Simulation summary

| compound | system | theory | remark | result |
|---|---|---|---|---|
| bare TiN(100) | reaction [C3H7O]* + MoO2Cl2 → Cl* + [C3H7O]MoO2Cl at a full inhibitor layer of isopropanol (bound by iPrOH → C3H7O* + ½ H2; 5.0 per nm²), less one molecule per cell,, 1.78 nm² cell | rev-vdW-DF2//r2SCAN+rVV10 | not checked against measurements; in the adsorbed product the ligand only bridges to the surface | reaction energy with the products still adsorbed, referenced to the separated reactants -0.75 eV |
| methylated amorphous SiO2 with 2.8 × 10¹⁴ Si-CH3/cm² and 1.4 × 10¹⁴ OH/cm² (SiOCH model) | reaction O-H* + Ir(MeCp)(chd) → O-Ir(chd)* + MeCpH (Ir(MeCp)(chd) = (1,3-cyclohexadiene)(methylcyclopentadienyl)iridium) at a full inhibitor layer of (dimethylamino)trimethylsilane (bound by SiMe3(NMe2) + H* → SiC3H9* + C2H7N; 0.7 per nm²), 10 Pa gas pressure, 1.45 nm² cell | transition-state theory on rev-vdW-DF2//r2SCAN+rVV10 | not checked against measurements; one patch of a glass that a learned potential made; the slab may have a lower form; with estimated vibrations | log₁₀ of the net reaction rate per surface site (s⁻¹) at 150 °C, side reactions ignored -16.0; log₁₀ of the net reaction rate per surface site (s⁻¹) at 250 °C, side reactions ignored -12.7; log₁₀ of the net reaction rate per surface site (s⁻¹) at 350 °C, side reactions ignored -10.8 |